First-principles data

According to HSE06 on r2SCAN geometries, an O atom (bonded to 3 In and 1 Zn at 1.99 to 2.24 Å) in a-InGaZnO (In:Ga:Zn = 3:1:2) (quenched, defect-free, sample ID 4) (remark: such values missed their lab check; a learned potential made the glass) has a quadrupole coupling C_Q of ¹⁷O of 2.82 MHz.
At the r2SCAN with semicore states level, an O atom (bonded to 3 In and 1 Ga at 1.84 to 2.37 Å) in amorphous In-Ga-O with In:Ga = 1:1 (quenched, defect-free, sample ID 4) (remark: such values missed their lab check; a learned potential made the glass) shows a quadrupole coupling C_Q of ¹⁷O of -2.47 MHz.